Simulation summary

formula; system; theory; remark; result
Mo–O bond cleavage in MoO₂(OH)-OMoO₂OH (a cluster model of MoO₃) by NH₃ in aqueous solution; with 3 extra explicit water molecules and 1 M etchant, route where the new group first attaches to the metal; PBE0-D3(BJ)/SMD//B3LYP-D4; "this method missed its lab check; includes the metal's uptake of water; the metal may hold too few waters; forms with a further bridge, which can be much lower, were left out"; "Gibbs free energy of the reactant complex relative to the separated reactants at 25 °C -69.2 kJ mol⁻¹; Gibbs energy of activation for TS1 measured from the separated reactants (Mo-N formation and H transfer, 25 °C) 6.7 kJ mol⁻¹; free energy at 25 °C of the intermediate with the bond unbroken and a new non-aqua ligand on the metal centre, relative to the isolated reactants -27.5 kJ mol⁻¹; Gibbs energy ΔG of the post-reactive complex relative to the reactants at infinite separation (25 °C) -1.2 kJ mol⁻¹"
Si-N acid hydrolysis in SiH₃-NHSiH₃ (cluster model of H-rich nitride or polysilazane, etchant: H₃O⁺, solvent: water); 3 additional explicit H₂O, etchant at 1 mol L⁻¹, associative reaction path; ωB97M-V/C-PCM//B3LYP-D4; this method missed its lab check; "Gibbs free energy of the reactant complex relative to the separated reactants at 25 °C 26.2 kJ mol⁻¹; relative Gibbs energy of the intermediate adduct (25 °C, separated reactants taken as zero) 4.7 kJ mol⁻¹; Gibbs energy ΔG of the post-reactive complex relative to the reactants at infinite separation (25 °C) -33.3 kJ mol⁻¹"
the aqueous cleavage of the Zn-O bond of Zn(OH)(H2O)2-OZn(OH)(H2O)2 (a cluster model of an oxide of In, Ga, Zn or Sn, such as IGZO or ITO) by HF2⁻ with NH4⁺; 3 further explicit waters, etchant at 1 mol/L, its parts already together, a path on which the metal first binds the new group; PBE0-D3(BJ)/SMD//B3LYP-D4; "this method missed its lab check; includes the metal's uptake of water; the metal may hold too few waters; forms with a further bridge, which can be much lower, were left out"; "Gibbs free energy of the reactant complex relative to the separated reactants at 25 °C -42.0 kJ mol⁻¹; ΔG‡(TS1) vs. separated reactants (Zn–F formation, 25 °C) -21.1 kJ mol⁻¹; free energy at 25 °C of the intermediate with the bond unbroken and a new non-aqua ligand on the metal centre, relative to the isolated reactants -49.0 kJ mol⁻¹; Gibbs free energy of TS2 (Zn–O bond cleavage) relative to the separated reactants at 25 °C -10.4 kJ mol⁻¹; Gibbs energy ΔG of the post-reactive complex relative to the reactants at infinite separation (25 °C) -29.6 kJ mol⁻¹"
H₃PO₄-mediated Si–N bond cleavage in the Si(OH)₂F-NHSiH₃ cluster model of SiN_x in water; 3 additional explicit H₂O, etchant at 1 mol L⁻¹, associative reaction path; LC-ωPBE-D3(BJ)/SMD//B3LYP-D4; this method missed its lab check; "Gibbs free energy of the reactant complex relative to the separated reactants at 25 °C 14.8 kJ mol⁻¹; ΔG‡(TS1) vs. separated reactants (Si–O formation, 25 °C) 30.9 kJ mol⁻¹; G_rel of the 1st intermediate (adduct, T = 25 °C, referenced to separated reactants) 17.8 kJ mol⁻¹; ΔG‡(TS2, H transfer) measured from the separated reactants at 25 °C 27.0 kJ mol⁻¹; ΔG of the second intermediate vs. separated reactants (adduct, 25 °C) -2.7 kJ mol⁻¹; ΔG(TS3, Si–N cleavage) vs. separated reactants at 25 °C 21.8 kJ mol⁻¹"